Calculated properties

orthorhombic Na₃GaAs₂ [Ibam, #72], (121)-oriented surface by r²SCAN → surface energy γ 0.3 J/m^2
orthorhombic ErCoSi [Pnma, #62] by r²SCAN (remark: 4f moments left out) → energetic preference for ferromagnetism over the lowest-lying alternative ordering -27 meV per magnetic atom